## rhombohedral Sr2Zr7O16 in R-3, No. 148
r²SCAN results
electron mass (in the ab plane): 7.0 m_e
electron mass (along c): 1.8 m_e

## orthorhombic GaAsO4 (gallium(III) arsenate) in C2221, No. 20
r2SCAN shifted to the HSE06 gap results
refractive index at 589 nm (along a): 1.65
refractive index at 589 nm (along b): 1.65
refractive index at 589 nm (along c): 1.68

## cubic MnCo3C in Pm-3m, No. 221
r²SCAN results
nearest neighbours (Co–C): 1.87 Å
nearest neighbours (Mn–Co): 2.65 Å

## La4Ga2P in C2/m
r²SCAN results
mean Bader basin volume (La): 28.2 Å³
mean Bader basin volume (Ga): 33.6 Å³
mean Bader basin volume (P): 31.2 Å³